Simulation summary

Task: estimate the HSE06 result for MnAgIn2S4 (I-42m).
Answer: calculated band gap 0.00 eV

Task: estimate the r²SCAN+rVV10 result for Ta substituting for W (next to 3 S and 3 Se) in W2S3Se (P3m1) (25% Ta) (remark: doubtful: the moment doesn't fit the electron count, so bands are partly filled on this k-mesh).
Answer: total magnetization of the cell 0.719 μB and maximum spin magnetic moment on a single atom 0.401 μB

Task: estimate the WC result for BeHg3S4 (I-42m).
Answer: calculated min. direct gap 0.374 eV

Q: What does SG4 give for MgY5Sc4 (P4/mmm)?
A: The density of states N(E) averaged over approximately EF ± 0.2 eV is 1.642 states/eV per atom.

Q: What does HSEsol give for MgLaCuZn (F-43m)?
A: The density of states N(E) averaged over approximately EF ± 0.4 eV is 0.446 states/eV per atom.

Q: What does HSE06 give for ordered InP0.2As0.8 (Imm2)?
A: The cell length a is 4.287 Å, the b-axis length is 21.44 Å, the c is 6.057 Å, the density ρ is 5.397 g/cm3, the average distance from each atom to its closest neighbor is 2.608 Å and the shortest interatomic distance is 2.564 Å.

Task: estimate the r2SCAN result for CaPb2SnTe4 (P2/m).
Answer: Te–neighbour distance averaged over the 6 closest atoms 3.236 Å

Q: What does PBEsol give for Sn substituting for S in CuCNS (P63mc) (1 in 8)?
A: The calculated energy of the lowest unoccupied state relative to the highest occupied state is 0.000 eV.

Q: What does PBEsol give for Cs3Au2Br (P4/mmm)?
A: The calculated min. direct gap is 2.076 eV.

Q: What does r²SCAN+SOC give for Cu2SnS2Se(110) (Cmc21) (5.8-Å-thick slab)?
A: The E_surf is 0.43 J/m2.

Q: What does HSE06 give for neutral antisite Al on the Ag sublattice in NiAgCu4Al2 (R3m) (supercell of 32 atoms)?
A: The density of states N(E) averaged over approximately EF ± 0.4 eV is 0.238 states/eV per atom.

Task: estimate the r²SCAN+rVV10 result for ordered Mg0.4Cd0.6S0.8Se0.2 (Imm2) (remark: doubtful: it includes the strain energy of another functional's geometry).
Answer: ΔEf -1.14 eV/atom

Q: What does PBEsol give for EuAuAs (P63/mmc)?
A: The mean atomic volume is 22.5 Å3/atom.

Q: What does LDA give for Rb2PoCl6(101) (I4/m) (6.0-Å-thick slab)?
A: The CBM depth below vacuum is 3.59 eV.

Q: What does HISS give for MoRu4Ni3 (Pmm2)?
A: The density of states N(E) averaged over approximately EF ± 0.4 eV is 0.669 states/eV per atom.

Q: What does PBEsol give for Ag3Cu2 (R-3m)?
A: The bulk modulus B0 is 132 GPa.

Q: What does HSE06 give for a Mo dopant on a Cr site (site 3 of 3) in Ba5Cr5O14 (P-3m1) (site fraction 1/5) (remark: not the ground state; doubtful)?
A: The maximum spin magnetic moment on a single atom is 2.856 μB.

Q: What does HSE06 give for a neutral Sb vacancy defect (site 2 of 3) in ordered InP0.5Sb0.5 (Pm) (supercell of 24 atoms)?
A: The calculated energy of the lowest unoccupied state relative to the highest occupied state is 0.000 eV.

Q: What does r2SCAN give for a neutral As vacancy (site 2 of 2) in Hg2AsCl2 (C2/m) (40-atom cell) (remark: doubtful: the moment doesn't fit the electron count, so bands are partly filled on this k-mesh)?
A: The total magnetization of the cell is 0.869 μB and the maximum spin magnetic moment on a single atom is 0.077 μB.

Q: What does r2SCAN give for La4Ni3PdZn2 (Cm)?
A: The density of states N(E) averaged over approximately EF ± 0.4 eV is 0.747 states/eV per atom, the modulus of rigidity (Hill average) is 19.95 GPa, the E_VRH is 55.02 GPa, the frequency of the highest optical mode at Γ in the computed cell is 179.6 cm⁻¹, the E_mix (ref. La2Ni2Zn and La2Pd2Zn, both Immm) is 3.175 meV/atom and the ν_VRH is 0.379.

Q: What does HSE06 give for a neutral Au vacancy defect in Ca3Au2AgIn3 (P31m) (supercell of 27 atoms)?
A: The density of states N(E) averaged over approximately EF ± 0.4 eV is 0.437 states/eV per atom.

Q: What does PBEsol+SOC give for AlB2-type uranium diboride(11-20) (10.7-Å-thick slab) (remark: doubtful: it includes the strain energy of another functional's geometry)?
A: The E_surf is 3.37 J/m2.

Task: estimate the PBEsol result for Si substituting for P (3-fold site) in Ca3Cu2Zn2P4 (P-3m1) (1 in 12).
Answer: substitution energy E_sub 1.45 eV

Q: What does r²SCAN+D3(BJ)-ATM give for ordered In0.8Ga0.2P(100) (I-4) (18.3-Å-thick slab) (remark: doubtful: it includes the strain energy of another functional's geometry)?
A: The E_surf is 1.20 J/m2.

Q: What does SG4 give for Mg3Y3IrPt2(10-10) (P-62m) (6.3-Å-thick slab)?
A: The E_vac − EF is 3.21 eV.

Task: estimate the HSE06+D3(BJ) result for SiGeBi2Te6 (P31m).
Answer: mean atomic volume 31.1 Å3/atom

Task: estimate the r2SCAN result for YScAgCu (P4mm).
Answer: density of states N(E) averaged over approximately EF ± 0.4 eV 0.723 states/eV per atom

Task: estimate the r2SCAN result for Br substituting for O (4-fold site) in Cd2SnO4 (Pbam) (1 in 16).
Answer: cell length a 5.642 Å, b-axis length 10.43 Å, c 3.260 Å, mean dopant-site bond length (CN = 4) 2.746 Å and lattice volume change on a per-atom basis 7.984 %

Q: What does HISS give for a neutral Zn vacancy defect (next to 6 Sc, 3 Zn and 2 Zr) in Sc2Zr3Zn2 (R3m) (supercell of 28 atoms)?
A: The density of states N(E) averaged over approximately EF ± 0.4 eV is 0.533 states/eV per atom.

Q: What does PET-MAD-S 1.6 (machine-learned potential) give for W3AgRh8 (P-1) (middle pair)?
A: The E(pair) − E(isolated defects) is -0.014 eV.

Q: What does PBEsol give for Mn3Ga(10-10) (P63/mmc) (13.2-Å-thick slab) (remark: not the ground state; doubtful)?
A: The density of states N(E) averaged over approximately EF ± 0.2 eV is 1.050 states/eV per atom, the spin polarisation in the vicinity of the Fermi level is -9.20 % and the maximum spin magnetic moment on a single atom is 2.532 μB.

Q: What does HSE12s give for a film, in (001) orientation, of Fe2Pd8Au (approximately 12 Å thick, indexed in the ordered unit cell, with Cu on the outermost Pd sites)?
A: The magnetic moment per atom is 0.79 μ_B/atom.